compound	symmetry	theory	remark	energy of mixing from SnSe and PbSe in the Fm-3m structure [meV/atom]
SnPbSe2	P4/mmm	HSE06	doubtful: it includes the strain energy of another functional's geometry	5.796
SnPb3Se4	Pm-3m	PET-OMAD-S (machine-learned potential)	doubtful: the cell and its end members may not have kept one structure	2.930